Computed values

DFT (r2SCAN) run on O vacancy plus H close to the interface between Al2O3 and the (0001) face of Al0.25Ga0.75N, 0.8 Å into the amorphous Al2O3 from interface 1, the Ga face, (0001), of Al0.25Ga0.75N against Al2O3 (remark: one site in one model; not checked against measurements) finished: binding energy (positive if bound) relative to interstitial H 4.8 Å into the amorphous Al2O3 (Fermi level at the CBM of Al0.25Ga0.75N) = 0.40 eV